First-principles data

Calculations on Sc substituting for Ti in TiAl3 in C2/m (1 in 9) with hybrid DFT (HSE06) yield a ΔE_sub of 0.45 eV.

With DFT-PBEsol, we obtain for Ni₇Nb₆ in R-3m, No. 166 a near-Fermi-level density of states (DOS, window half-width ≈ 0.4 eV) of 1.110 states/eV per atom.

With WC, we obtain for a K₂GeF₆(110) slab in Fm-3m, No. 225 (5.8 Å thick) an E_vac − E_CBM of 1.69 eV.

With DFT-PBEsol, we obtain for Al-site Sn in AlIn₂Zr₃ in P4/mmm, No. 123 (1-in-4 replacement) a near-Fermi-level density of states (DOS, window half-width ≈ 0.4 eV) of 0.675 states/eV per atom.

With SevenNet-0 (machine-learned potential), we obtain for GaScY₂C₂O₂ in P2/m, No. 10 an enthalpy of formation of -1.58 eV per atom.

With DFT (r2SCAN), we obtain for a neutral Ta-on-In antisite in TaInO₄ in Pnc2, No. 30 (24-site supercell) (remark: doubtful) a maximum local spin moment of 0.459 μ_B.

With DFT-PBEsol, we obtain for Mg5AgIn4 in P4/mmm a softest optical mode frequency at q = 0 (negative if unstable) of 28.16 cm-1.

Calculations on a neutral Pd monovacancy in PdSr₂Ba₂ in P4/mmm, No. 123 (30-site supercell) with r2SCAN+SOC yield a near-Fermi-level density of states (DOS, window half-width ≈ 0.4 eV) of 0.878 states/eV per atom.

Calculations on Ir₂VNb in P4/mmm, No. 123 with PBEsol+DMFT yield a largest screened d-shell local moment in the paramagnetic phase of 0.469 μ_B, a largest instantaneous d-shell moment m_inst of 1.925 μ_B and a mass enhancement m*/m of 1.266.

Calculations on Sn₆SiO₈ in I-4m2, No. 119 with SG4 yield a calculated maximum bandgap in the neighbourhood of the Fermi energy of 1.222 eV and a calculated HOMO-LUMO energy gap ΔE_HL of 1.222 eV.

Calculations on Cu₄Rh₃ in I4/mmm, No. 139 with PET-OMat-S (machine-learned potential) yield an enthalpy of formation of 0.05 eV per atom.

With TASK, we obtain for the (101) surface of ZrGeO4 in I41/a (8.8 Å film) an E_vac − E_CBM of 1.49 eV.

With DFT (r2SCAN), we obtain for a neutral Pt-on-Mg antisite in Pt₂MgSi₂ in C2/m, No. 12 (30-site supercell) a near-Fermi-level density of states (DOS, window half-width ≈ 0.4 eV) of 0.280 states/eV per atom.

With hybrid DFT (HSE06), we obtain for a SrSiAs₂(110) slab in I-42d, No. 122 (5.0 Å thick) an average nearest-neighbour interatomic distance of 2.466 Å, a film thickness measured between the outermost atomic centers of 3.618 Å and a minimum interatomic distance of 2.206 Å.

With r2SCAN+SOC, we obtain for a SnKH(010) slab in P2₁/m, No. 11 (9.2 Å thick) (remark: doubtful: it includes the strain energy of another functional's geometry) a surface energy of 0.44 J m⁻².

Calculations on Mn-site Co (next to 4 Mn and 4 Si) in D03 Mn₃Si (1-in-24 replacement) with PBEsol+DMFT yield a largest screened d-shell local moment in the paramagnetic phase of 2.249 μ_B and a largest instantaneous d-shell moment m_inst of 2.716 μ_B.

With r2SCAN+SOC, we obtain for a Zn₃WZr₄(110) slab in P4/mmm, No. 123 (7.1 Å thick) (remark: doubtful: it includes the strain energy of another functional's geometry) a surface energy of 1.91 J m⁻².

Calculations on the (110) surface of Ba2CdAsBi in Cmc21 (13.7 Å film) with HISS (remark: doubtful: it includes the strain energy of another functional's geometry) yield a surface energy of 0.62 J m⁻².

With GLLB-SC, we obtain for CdCl₂ in R-3m, No. 166 (remark: doubtful) an orientationally averaged effective hole mass (harmonic average) of 1.442 mₑ.

With TASK, we obtain for BiCrS3 in P-1 a calculated maximum bandgap in the neighbourhood of the Fermi energy of 0.480 eV and a calculated HOMO-LUMO energy gap ΔE_HL of 0.480 eV.

Calculations on Ni2PdSn4 in P1 with hybrid DFT (HSE06) yield a near-Fermi-level density of states (DOS, window half-width ≈ 0.4 eV) of 0.325 states/eV per atom.

With DFT-PBEsol, we obtain for a SnSrS₂(010) slab in Pmn2₁, No. 31 (11.8 Å thick) an ionization potential (IP) of 2.93 eV.

With DFT (r2SCAN), we obtain for a thin film exposing the (110) face of FeNi (≈10-Å-thick layer, film plane {110} in the underlying cubic frame) a calculated band gap of 0.00 eV.

With MS-B86bl, we obtain for a Zn₃Zr(0001) slab in P6₃/mmc, No. 194 (10.8 Å thick) a calculated band gap of 0.00 eV.

Calculations on the (11-20) surface of Rb2YScS4 in P-3m1 (9.8 Å film) with r2SCAN+D3(BJ)-ATM yield a surface energy of 0.72 J m⁻².

Calculations on the (101) surface of Pd4As in P-421c (7.6 Å film) with DFT-PBEsol yield a calculated band gap of 0.00 eV.

Calculations on Cu-site Pd in CuRbTe₃ in C2/c, No. 15 (1-in-6 replacement) with DFT (r2SCAN) yield a unit-cell parameter a of 7.741 Å, a lattice constant b of 10.91 Å, a unit-cell parameter c of 7.991 Å, a doped-site bond distance d_avg, averaged over the 5 nearest neighbours of 2.707 Å and a change in average atomic volume of 0.607 %.

Calculations on the (110) surface of Sn2OFBr in Cmme (10.3 Å film) with MS-B86bl yield an ionization potential (IP) of 5.21 eV.

With DFT-PBEsol, we obtain for MnFe2Ge in F-43m a calculated band gap of 0.00 eV.

With DFT (r2SCAN), we obtain for AlIn₂BAs₄ in Amm2, No. 38 a volume of 23.0 Å^3/atom.

Calculations on a neutral Y monovacancy (next to 5 Se and 1 Zn) in ZnY₄Se₃ in I4/mmm, No. 139 (32-site supercell) with r2SCAN+SOC yield a near-Fermi-level density of states (DOS, window half-width ≈ 0.4 eV) of 0.487 states/eV per atom.

With r2SCAN+D3(BJ), we obtain for Zr-site Ti in Zr₂Br₅Cl in Amm2, No. 38 (1-in-8 replacement) a unit-cell parameter a of 6.207 Å, a lattice constant b of 11.69 Å, a unit-cell parameter c of 6.650 Å, a doped-site bond distance d_avg, averaged over the 6 nearest neighbours of 2.628 Å and a change in average atomic volume of -0.971 %.